Computed values

1. Zn3Cu2AuHf3 (P-62m, hexagonal): DFT (PBEsol) (remark: without LO-TO splitting) highest zone-center phonon 228 cm⁻¹
2. ZnIrMnTi (F-43m, cubic): DFT (PBEsol) (remark: without LO-TO splitting) highest zone-center phonon 261 cm⁻¹